Computed values

low-density non-crystalline InGaZnO4 (mass density 4.75 g/cm³), O atom (bonded to 2 In and 1 Ga at 1.86 to 2.05 Å), melt-quench model no. 7, without defects by HSE06 on r²SCAN geometries (remark: such values missed their lab check; a learned potential made the glass) → ¹⁷O QCC (C_Q) 5.87 MHz